Computed values

## exchange reaction CuCl(g) + BH3(g) → CuH(g) + BH2Cl(g)
ωB97X-D3(BJ) results
d(Cu–H) of the new bond in the first product: 1.49 Å
BO_Mayer(Cu–H) of the new bond in product 1: 1.02
Cu Hirshfeld charge (first product): 0.20 e

## gas-phase ligand exchange Cu(iPr-amd) + AlH(CH3)2 → CuH + Al(iPr-amd)(CH3)2, iPr-amd: N,N'-diisopropylacetamidinate
ωB97X-D3(BJ) results
d(Cu–H) of the new bond in the first product: 1.49 Å
BO_Mayer(Cu–H) of the new bond in product 1: 1.02
Cu Hirshfeld charge (first product): 0.20 e
length of the new aluminum–nitrogen bond in the second reaction product: 1.94 Å
MBO of the newly formed Al–N bond in product 2: 1.30
Al Hirshfeld charge (product 2): 0.47 e